Within r2SCAN+rVV10, the (110) orthorhombic Ag<sub>16</sub>Sn<sub>7</sub>TcTe<sub>8</sub>S<sub>16</sub> surface [No. 42] (remark: perhaps lowered by a distortion) is found to have a surface energy of 0.49 J/m². Sc3CO2 [C2/m] was studied in r²SCAN, where its volume equals 11.6 Å³ per atom. the (20-1) monoclinic Sr<sub>2</sub>PdIn<sub>3</sub> surface [No. 8] was studied in r²SCAN, where its surface energy equals 0.54 J/m². orthorhombic Sb<sub>2</sub>TeS<sub>2</sub> [No. 62] was studied in r2SCAN+rVV10, where its binding energy of a hydrogen-like acceptor equals 5.8 meV, its orbital radius of a hydrogen-like acceptor equals 24.7 Å, its binding energy of a hydrogen-like donor equals 2.1 meV, its orbital radius of a hydrogen-like donor equals 67.2 Å and its static permittivity that screens a point charge equals 53.1. orthorhombic Fe<sub>5</sub>Ga<sub>3</sub> [No. 65] was studied in r²SCAN, where its largest atomic moment equals 2.78 μB, its magnetisation equals 1.50 T, its size of the spin polarisation at Fermi level equals 12 % and its lead of parallel spins over the best other order equals 73 meV per magnetic atom. Rb3GdBr6 [C2/c] was studied in r2SCAN+U, at the ground state's structure, where its estimated depth of Ce³⁺'s 5d level below the conduction band equals 0.86 eV. Within r²SCAN, monoclinic Gd<sub>3</sub>Te<sub>4</sub> [No. 12] is found to have a largest atomic moment of 7.10 μB, a magnetisation of 0.00 T, a size of the spin polarisation at Fermi level of 0.00 % and a lead of parallel spins over the best other order of -12 meV per magnetic atom. Within r²SCAN, a neutral Al vacancy (V<sub>Al</sub>) in orthorhombic InAl<sub>2</sub>N<sub>3</sub> [No. 36] (μ_Al at the Al-rich limit) is found to have a formation energy of 9.68 eV.